formula & symmetry & system & method & remark & result \\
\hline
BaNi$_3$Zn$_2$ & P6/mmm, No. 191 & - & HISS & - & density of states within about 0.4 eV of the Fermi energy 0.286 states/eV per atom \\
Ti$_2$MnFeRh$_2$Al$_2$ & P-4m2, No. 115 & neutral vacant Rh site (site 1 of 2), simulation box of 32 atoms & r2SCAN+rVV10 & doubtful & density of states within about 0.4 eV of the Fermi energy 0.520 states/eV per atom; spin polarization near the Fermi level -42.27 %; total magnetic moment per cell 7.367 μB; maximum site-projected spin moment 2.470 μB \\
Hf$_2$Se$_3$ & P-31c, No. 163 & - & hybrid DFT (HSE06) & - & density of states within about 0.4 eV of the Fermi energy 0.303 states/eV per atom \\
Ba$_6$PtAu$_2$Zn & R3, No. 146 & neutral vacant Ba site (site 1 of 2), simulation box of 30 atoms & DFT (r2SCAN) & - & density of states within about 0.4 eV of the Fermi energy 0.755 states/eV per atom \\
NiHfP$_2$ & P4/nmm, No. 129 & substitutional Au impurity at the Ni site, site fraction 1/8 & HSE03 & - & density of states within about 0.4 eV of the Fermi energy 0.264 states/eV per atom \\
Mo$_2$AsP & P-6m2, No. 187 & neutral vacant P site, simulation box of 36 atoms & hybrid DFT (HSE06) & - & density of states within about 0.4 eV of the Fermi energy 0.441 states/eV per atom \\
W3Mo2Ge2Si8 & C2/m & - & OFR2 & - & density of states within about 0.4 eV of the Fermi energy 0.134 states/eV per atom \\
Fe13Ga9 & C2/m & neutral H interstitial, 44-atom cell & BEEF-vdW & - & density of states within about 0.4 eV of the Fermi energy 0.721 states/eV per atom; spin polarization near the Fermi level -45.51 %; total magnetic moment per cell 55.87 μB; maximum site-projected spin moment 2.401 μB \\
Ta$_2$V$_3$Sn & P6$_3$/mmc, No. 194 & - & DFT (LDA) & - & density of states within about 0.4 eV of the Fermi energy 1.138 states/eV per atom \\
TaW$_3$Se$_8$ & Imm2, No. 44 & - & SOGGA & - & density of states within about 0.4 eV of the Fermi energy 0.293 states/eV per atom \\
Hf$_3$CrAl$_2$C$_2$ & P3m1, No. 156 & neutral O interstitial, simulation box of 32 atoms & DFT (PBEsol) & - & density of states within about 0.4 eV of the Fermi energy 0.437 states/eV per atom; spin polarization near the Fermi level 3.90 %; total magnetic moment per cell 4.103 μB; maximum site-projected spin moment 1.122 μB \\
CuCr5Se8 & I-4m2 & Co substituting for Cr (4-fold site), 1 in 10 & MGGAC & - & density of states within about 0.4 eV of the Fermi energy 0.248 states/eV per atom; spin polarization near the Fermi level 75.58 %; total magnetic moment per cell 29.02 μB; maximum site-projected spin moment 3.512 μB \\